PBE run on Au (gold), (111) surface slab, ~12 Å thick finished: work function = 5.4 eV
HSE06 run on GaTe (gallium monotelluride), Sb substitutional on Te (SbTe) in a sheet, 1/18 substitution finished: calculated widest gap near the Fermi level = 1.449 eV, calculated gap between filled and empty levels = 0.371 eV, largest spin moment on one atom = 0.199 μB
PBEsol run on TiMo2Si6 (titanium molybdenum silicide) [C222], (001) surface, t_film = 6.5 Å finished: calculated band gap = 0.0 eV
PET-OMat-S (machine-learned potential) run on Ge2HfSi2Ti [F222] finished: formation energy = -0.4 eV/atom
PBEsol run on CaPbTe2 (calcium lead telluride) [R-3m], (11-20) surface, t_film = 4.5 Å finished: surface energy = 0.4 J/m2
r2SCAN run on RbZn4As3 [P4/mmm], Ca substituting for Rb, 1 in 4 (remark: doubtful: it includes the strain energy of another functional's geometry) finished: substitution energy = 0.5 eV
PBEsol run on SrMn2P2 (strontium manganese phosphide) [P-3m1], (11-20) surface, t_film = 7.5 Å finished: surface energy = 1.2 J/m2
r²SCAN+SOC run on TaNbW2S8 (tantalum niobium tungsten sulfide), Cl substitutional on S (ClS) (next to 1 Nb, 1 Ta and 1 W) in a sheet, 1/24 substitution (remark: doubtful) finished: work function = 5.8 eV
PBEsol run on zinc-blende gallium bismide [F-43m] finished: calculated band gap = 0.0 eV
r2SCAN run on CdInGaSe4 (cadmium indium gallium selenide) [I-4], Pb substitutional on Ga (PbGa), 1/5 substitution finished: largest spin moment on one atom = 0.137 μB
PBE run on alpha-iron disilicide, neutral N interstitial (N_i), supercell of 24 atoms finished: density of states within about 0.4 eV of the Fermi level = 0.381 states/eV per atom
PBE0@PBE run on ZrGeO4, (001) film, about 10 Å thick finished: calculated band gap = 6.6 eV